DFT results

periodic bulk crystal of Y2O3 (Ia-3), etch reaction 1/2 Y2O3(s) + 3 CF3COOH(g) → Y(CF3COO)3(g) + 1.5 H2O(g)
functional: RPBE//r2SCAN+rVV10
remark: only r2SCAN+rVV10 has a lab check's verdict
ΔE_overall per atom removed: -0.20 eV

ScF3(100) at its sixfold site, reaction Sc* + 3 F* + 3 SiI4(g) → Sc vacancy + ScI3(g) + 3 SiFI3(g) at a top Sc atom (originally bonded to 6 F), 1.62 nm² cell
functional: HSE06-D3(BJ)//r2SCAN+rVV10
remark: r2SCAN+rVV10 missed its lab check on which materials etch; includes a rearrangement of the surface; the vacancy's form may be peculiar to r2SCAN+rVV10
ΔE_overall per atom removed: 4.31 eV

fluorinated MgO(111), with 13.1 F per nm², reaction Mg* + 2 F* + 2 SiCl4(g) → Mg vacancy + MgCl2(g) + 2 SiFCl3(g) at a top Mg atom (originally bonded to 3 O and 3 F), 1.22 nm² cell
functional: RPBE//r2SCAN+rVV10
remark: r2SCAN+rVV10 missed its lab check on which materials etch
ΔE_overall per atom removed: 3.83 eV

LaCl3(10-10) facet, reaction La* + 3 Cl* + CH3SH(g) → La vacancy + LaCl2(SCH3)(g) + HCl(g) at a top La atom (originally bonded to 8 Cl), 1.96 nm² slab cell
functional: ωB97M-V//r2SCAN+rVV10
remark: r2SCAN+rVV10 missed its lab check on which materials etch
ΔE_overall per atom removed: 6.34 eV

HfF4(-111) facet, reaction Hf* + 4 F* + 3 HNMe2(g) → Hf vacancy + HfF(NMe2)3(g) + 3 HF(g) at a top Hf atom (originally bonded to 6 F), 1.78 nm² slab cell
functional: HSE06-D3(BJ)//r2SCAN+rVV10
remark: r2SCAN+rVV10 missed its lab check on which materials etch
ΔE_overall per atom removed: 6.06 eV

periodic bulk crystal of SnF4 (I4/mmm), etch reaction SnF4(s) + Hdmae(g) → SnF3(dmae)(g) + HF(g) (dmae = 2-dimethylaminoethoxide)
functional: RPBE//r2SCAN+rVV10
remark: only r2SCAN+rVV10 has a lab check's verdict
ΔE_overall per atom removed: -0.07 eV

ZnF2(110) carrying one additional ZnF2 formula unit, reaction Zn* + 2 F* + 2 HCOOH(g) → Zn(HCOO)2(g) + 2 HF(g) at the added Zn atom (originally bonded to 5 F), 1.65 nm² slab cell
functional: r2SCAN+rVV10
remark: this method missed its lab check on which materials etch
ΔE_overall per atom removed: 2.04 eV

6-coordinate surface site on α-AlF3(01-12), reaction Al* + 3 F* + HCOOH(g) → Al vacancy + AlF2(HCOO)(g) + HF(g) at a top Al atom (originally bonded to 6 F), 1.92 nm² slab cell
functional: r2SCAN+rVV10
remark: this method missed its lab check on which materials etch
ΔE_overall per atom removed: 5.40 eV